DFT results

AlN, nearest-neighbor Y(Al)–V(N) pair, charge -1, spin 1, about Cs symmetry, nucleus: Al with 4 N at 1.86 to 1.90 Å, 5.32 Å from the atom with the most spin, mean of 2 alike by DD-PBE0 on HSE06 geometries (remark: the ground state is unsure) → ²⁷Al C_Q 2.29 MHz, spin density integrated over the atom's Voronoi cell 0.011 electrons
α-Al2O3, nearest-neighbor C(O)–Si(Al) pair, charge +1, spin 1, about C1 symmetry, nucleus: Al with 5 O at 1.83 to 2.03 Å and 1 C at 2.14 Å, 2.14 Å from the atom with the most spin by hybrid DFT (HSE06) → ²⁷Al C_Q 3.28 MHz, quadrupole asymmetry parameter 0.88, spin density integrated over the atom's Voronoi cell 0.038 electrons, l = 0 projected spin population in the atom's PAW sphere 0.004 electrons, p contribution to the site's PAW-sphere spin magnetisation 0.011 electrons, d-orbital spin population in the atom's PAW sphere 0.008 electrons